Simulation summary

Ge2SbScTe5 in P3m1, on the lattice of Ge2SbAlTe5 / rVV10 (remark: doubtful) / CBM effective mass: 0.53 mₑ
BAlN₂ in P4̄m2, No. 115 / LDA / CBM effective mass: 0.43 mₑ